DFT results

| Crystal | Space group | Method | Result |
|---|---|---|---|
| monoclinic CrSeTe | P2$_1$/m | r²SCAN+rVV10 | partial DOS of Cr 3d states at E$_F$ per eV and Cr atom 0.38; partial DOS of Te 5s states at E$_F$ per eV and Te atom 0.014; partial DOS of Te 5p states at E$_F$ per eV and Te atom 0.51; partial DOS of Se 4p states at E$_F$ per eV and Se atom 0.32 |
| Mg2HfFe9 | R-3m | r2SCAN meta-GGA | partial DOS of Hf 5d states at E$_F$ per eV and Hf atom 0.44; partial DOS of Fe 3d states at E$_F$ per eV and Fe atom 0.58 |
| monoclinic In$_4$La$_2$Sc$_3$ | P2$_1$/c | r2SCAN meta-GGA | partial DOS of La 5d states at E$_F$ per eV and La atom 0.63; partial DOS of La 4f states at E$_F$ per eV and La atom 0.058; partial DOS of Sc 3d states at E$_F$ per eV and Sc atom 0.71; partial DOS of In 5s states at E$_F$ per eV and In atom 0.010; partial DOS of In 5p states at E$_F$ per eV and In atom 0.40 |
| LiY4ZnAl2 | R-3m | r2SCAN meta-GGA | partial DOS of Y 4d states at E$_F$ per eV and Y atom 1.26; partial DOS of Zn 3d states at E$_F$ per eV and Zn atom 0.017; partial DOS of Al 3p states at E$_F$ per eV and Al atom 0.13 |
| La3NiPt2Sn3 | P-62m | r2SCAN meta-GGA | partial DOS of La 5d states at E$_F$ per eV and La atom 0.30; partial DOS of La 4f states at E$_F$ per eV and La atom 0.053; partial DOS of Ni 3d states at E$_F$ per eV and Ni atom 0.46; partial DOS of Pt 5d states at E$_F$ per eV and Pt atom 0.096; partial DOS of Sn 5s states at E$_F$ per eV and Sn atom 0.061; partial DOS of Sn 5p states at E$_F$ per eV and Sn atom 0.20 |
| Zr2GaN | R3m | r2SCAN meta-GGA | partial DOS of Zr 4d states at E$_F$ per eV and Zr atom 0.57; partial DOS of Ga 4s states at E$_F$ per eV and Ga atom 0.014; partial DOS of Ga 4p states at E$_F$ per eV and Ga atom 0.20; partial DOS of N 2p states at E$_F$ per eV and N atom 0.044 |
| monoclinic ordered CaSn$_{0.5}$Ge$_{0.5}$ | P2$_1$/m | r2SCAN meta-GGA | partial DOS of Ca 3d states at E$_F$ per eV and Ca atom 0.38; partial DOS of Sn 5s states at E$_F$ per eV and Sn atom 0.028; partial DOS of Sn 5p states at E$_F$ per eV and Sn atom 0.28; partial DOS of Ge 4s states at E$_F$ per eV and Ge atom 0.030; partial DOS of Ge 4p states at E$_F$ per eV and Ge atom 0.27 |
| orthorhombic BaPt$_5$Si$_2$ | Immm | r2SCAN meta-GGA | partial DOS of Ba 5d states at E$_F$ per eV and Ba atom 0.45; partial DOS of Pt 5d states at E$_F$ per eV and Pt atom 0.25; partial DOS of Si 3p states at E$_F$ per eV and Si atom 0.36 |
| monoclinic LiSe$_4$TiV | Cm | r2SCAN meta-GGA | partial DOS of Ti 3d states at E$_F$ per eV and Ti atom 0.060; partial DOS of V 3d states at E$_F$ per eV and V atom 0.24; partial DOS of Se 4p states at E$_F$ per eV and Se atom 0.076 |
| trigonal Cl$_6$LiNaRh | P$\bar{3}$1c | r2SCAN meta-GGA | partial DOS of Rh 4d states at E$_F$ per eV and Rh atom 2.18; partial DOS of Cl 3p states at E$_F$ per eV and Cl atom 0.41 |
| cubic AuCaPt$_4$ | F$\bar{4}$3m | r2SCAN meta-GGA | partial DOS of Ca 3d states at E$_F$ per eV and Ca atom 0.56; partial DOS of Pt 5d states at E$_F$ per eV and Pt atom 0.89; partial DOS of Au 5d states at E$_F$ per eV and Au atom 0.078 |
| tetragonal Ag$_4$Ba$_5$In | P4/mmm | r2SCAN meta-GGA | partial DOS of Ba 5d states at E$_F$ per eV and Ba atom 1.04; partial DOS of Ag 4d states at E$_F$ per eV and Ag atom 0.033; partial DOS of In 5s states at E$_F$ per eV and In atom 0.047; partial DOS of In 5p states at E$_F$ per eV and In atom 0.86 |
| tetragonal Ag$_3$GeS$_4$ | I$\bar{4}$2m | r2SCAN meta-GGA | partial DOS of Ag 4d states at E$_F$ per eV and Ag atom 0.72; partial DOS of Ge 4s states at E$_F$ per eV and Ge atom 0.008; partial DOS of Ge 4p states at E$_F$ per eV and Ge atom 0.044; partial DOS of S 3p states at E$_F$ per eV and S atom 1.29 |
| cubic CrMo | Pm$\bar{3}$m | r2SCAN meta-GGA | partial DOS of Mo 4d states at E$_F$ per eV and Mo atom 0.44; partial DOS of Cr 3d states at E$_F$ per eV and Cr atom 0.46 |
| hexagonal B$_6$Ti$_2$V | P6/mmm | r2SCAN meta-GGA | partial DOS of Ti 3d states at E$_F$ per eV and Ti atom 0.51; partial DOS of V 3d states at E$_F$ per eV and V atom 1.07; partial DOS of B 2p states at E$_F$ per eV and B atom 0.054 |
| orthorhombic Ba$_2$GeSe$_5$Sn | Cmc2$_1$ | r²SCAN+rVV10 | partial DOS of Ba 5d states at E$_F$ per eV and Ba atom 0.055; partial DOS of Sn 5s states at E$_F$ per eV and Sn atom 0.48; partial DOS of Sn 5p states at E$_F$ per eV and Sn atom 0.10; partial DOS of Ge 4s states at E$_F$ per eV and Ge atom 0.068; partial DOS of Ge 4p states at E$_F$ per eV and Ge atom 0.10; partial DOS of Se 4p states at E$_F$ per eV and Se atom 0.25 |
| tetragonal CrGeRu$_2$ | P4/mmm | r2SCAN meta-GGA | partial DOS of Ru 4d states at E$_F$ per eV and Ru atom 0.25; partial DOS of Cr 3d states at E$_F$ per eV and Cr atom 0.52; partial DOS of Ge 4s states at E$_F$ per eV and Ge atom 0.016; partial DOS of Ge 4p states at E$_F$ per eV and Ge atom 0.018 |
| monoclinic Pt$_2$ScZn$_2$ | P2$_1$/m | r2SCAN meta-GGA | partial DOS of Sc 3d states at E$_F$ per eV and Sc atom 0.62; partial DOS of Pt 5d states at E$_F$ per eV and Pt atom 0.18; partial DOS of Zn 3d states at E$_F$ per eV and Zn atom 0.008 |
| orthorhombic LiPaS$_4$Zr | Imma | r2SCAN meta-GGA | partial DOS of Pa 6d states at E$_F$ per eV and Pa atom 0.34; partial DOS of Pa 5f states at E$_F$ per eV and Pa atom 1.38; partial DOS of Zr 4d states at E$_F$ per eV and Zr atom 1.10; partial DOS of S 3p states at E$_F$ per eV and S atom 0.060 |
| monoclinic PoSe$_5$Sn$_6$ | C2/m | r²SCAN+rVV10 | partial DOS of Sn 5s states at E$_F$ per eV and Sn atom 0.00; partial DOS of Sn 5p states at E$_F$ per eV and Sn atom 0.002; partial DOS of Po 6p states at E$_F$ per eV and Po atom 0.001; partial DOS of Se 4p states at E$_F$ per eV and Se atom 0.001 |
| tetragonal Al$_2$NiRu | P4/mmm | r2SCAN meta-GGA | partial DOS of Ni 3d states at E$_F$ per eV and Ni atom 0.35; partial DOS of Ru 4d states at E$_F$ per eV and Ru atom 0.51; partial DOS of Al 3p states at E$_F$ per eV and Al atom 0.16 |
| tetragonal CuTiV | P4/nmm | r2SCAN meta-GGA | partial DOS of Ti 3d states at E$_F$ per eV and Ti atom 0.92; partial DOS of V 3d states at E$_F$ per eV and V atom 0.95; partial DOS of Cu 3d states at E$_F$ per eV and Cu atom 0.076 |
| tetragonal Ge$_3$La$_2$Pt$_4$Si | P$\bar{4}$m2 | r2SCAN meta-GGA | partial DOS of La 5d states at E$_F$ per eV and La atom 0.73; partial DOS of La 4f states at E$_F$ per eV and La atom 0.10; partial DOS of Pt 5d states at E$_F$ per eV and Pt atom 0.35; partial DOS of Ge 4s states at E$_F$ per eV and Ge atom 0.038; partial DOS of Ge 4p states at E$_F$ per eV and Ge atom 0.44; partial DOS of Si 3p states at E$_F$ per eV and Si atom 0.26 |
| tetragonal C$_4$MoTi$_4$ | I4/m | r2SCAN meta-GGA | partial DOS of Ti 3d states at E$_F$ per eV and Ti atom 0.49; partial DOS of Mo 4d states at E$_F$ per eV and Mo atom 1.13; partial DOS of C 2p states at E$_F$ per eV and C atom 0.11 |